{"compound": "Ti2CoAl3 intermetallic", "space_group": "R-3m", "method": "DFT-r2SCAN", "remark": "without LO-TO splitting", "ω_max(Γ) [cm-1]": 550}
{"compound": "cesium selenide Cs2Se", "space_group": "Fdd2", "method": "RS-DDH", "calculated minimum direct band gap [eV]": 3.811}
{"compound": "BaZn intermetallic", "space_group": "R-3m", "method": "DFT-r2SCAN", "c-axis resistivity scaling figure of merit (ρ0λ) [10⁻¹⁶ Ω m²]": 57.87, "energy relative to the CsCl-type phase [meV atom⁻¹]": -40.45}
{"compound": "D022 HfAl3", "space_group": "I4/mmm", "method": "PET-OMat-S (machine-learned potential)", "volume [Å³ per atom]": 17}
{"compound": "AgN2NaO6", "space_group": "R-3", "method": "PBEsol+D3(BJ)", "B0 [GPa]": 41}
{"compound": "ordered Cd0.25Hg0.25Zn0.5S", "space_group": "R3m", "method": "DFT-PBEsol", "remark": "without LO-TO splitting", "ω_max(Γ) [cm-1]": 333}
{"compound": "B2Ba2MgO6", "space_group": "R-3m", "method": "r²SCAN+D4", "calculated band gap [eV]": 5.6}
{"compound": "ordered Cd0.25Hg0.5Mg0.25Te", "space_group": "I-4", "method": "MACE-MPA-0 (machine-learned potential)", "volume [Å³ per atom]": 36}
{"compound": "Zr3Ga intermetallic", "space_group": "Pm-3m", "method": "PBEsol+SOC", "volume [Å³ per atom]": 20}
{"compound": "chromium nickel oxide CrNiO3", "space_group": "R-3", "method": "CHGNet 0.3.0 (machine-learned potential)", "remark": "without LO-TO splitting", "ω_max(Γ) [cm-1]": 505}
{"compound": "LiTaOsSi", "space_group": "F-43m", "method": "WC", "remark": "without LO-TO splitting", "ω_max(Γ) [cm-1]": 466}
{"compound": "Cs2K2ZnBi2 intermetallic", "space_group": "R-3m", "method": "DFT (LDA)", "E_form [eV atom⁻¹]": -0.4}
{"compound": "Au2HgSeSnTe3", "space_group": "Cm", "method": "DFT-r2SCAN", "remark": "doubtful: this method may have relaxed the cell to another structure than the given one", "electronic DOS in a window of about ±0.2 eV centered on the Fermi energy [states/eV per atom]": 0.040}
{"compound": "AlBiGa2P2", "space_group": "I-4m2", "method": "DFT-PBEsol", "remark": "without LO-TO splitting", "ω_max(Γ) [cm-1]": 404}
{"compound": "ordered PbHg0.5Zn1.5Te3", "space_group": "P3m1", "method": "DFT-r2SCAN", "CBM effective mass [m0]": 0.61}
{"compound": "NbRh3Ge2", "space_group": "P4/mmm", "method": "SevenNet-0 (machine-learned potential)", "elastic constant C11 [GPa]": 195.6, "elastic constant C12 [GPa]": 167.8, "elastic constant C13 [GPa]": 179.2, "elastic constant C33 [GPa]": 218.8, "elastic constant C44 [GPa]": -17.18}